orthorhombic SnSe (space group Fmm2), 3 GPa; rev-vdW-DF2; electronic DOS in a window of about ±0.2 eV centered on the Fermi energy: 0.197 states/eV per atom; ⟨v_F⟩: 5.260 10⁵ m/s